DFT results

compound, functional, remark, grain boundary energy [J/m²], excess volume per area [Å]
hcp Zr (21-31) twin boundary, DFT-r2SCAN, this method missed its lab check; may depend on the cell's size, 0.616, 0.04